First-principles data

According to r2SCAN+SOC, an Au atom occupying a Pd lattice site (AuPd) (site 1 of 4) in triclinic Pt3Pd7 (P-1) (1 in every 21 substituted) has an average DOS within approximately ±0.4 eV of the Fermi level of 1.457 states/eV per atom. According to DFT-PBEsol, a neutral B interstitial in Mg4YPt2 (P42/mnm) (28-atom cell) has an average DOS within approximately ±0.4 eV of the Fermi level of 0.494 states/eV per atom. At the DFT-r2SCAN level, CsRu2P2 (I4/mmm) shows an average DOS within approximately ±0.4 eV of the Fermi level of 0.449 states/eV per atom, a G_VRH of 34.42 GPa, a polycrystalline Young's modulus (Hill) of 86.26 GPa, a C11 of 140.4 GPa, a C12 of 84.82 GPa and a C13 of 23.70 GPa. According to GFN1-xTB (tight binding), Chevrel-phase YMo6S8 (R-3) has an average DOS within approximately ±0.4 eV of the Fermi level of 0.597 states/eV per atom.